Simulation summary

1. the gas-phase oxidative addition RhCl(PF3) + HF → RhHClF(PF3): PW6B95-D3(BJ)//ωB97X-D3(BJ) (remark: the same calculation in ωB97M-V missed its lab check on transition metals' reaction enthalpies) Δ_rH(298 K) -33.7 kJ mol⁻¹
2. wurtzite CdSe [P6_3mc, #186], Bi_Se: DD-RSH-CAM shortest Bi–Se separation, defect charge +5 2.72 Å, distance of the Bi atom from the lattice site, charge +5 3.10 Å, shortest Bi–Se separation, defect charge +3 2.75 Å, distance of the Bi atom from the lattice site, charge +3 2.35 Å, shortest Bi–Cd separation, defect charge +1 2.87 Å, distance of the Bi atom from the lattice site, charge +1 0.07 Å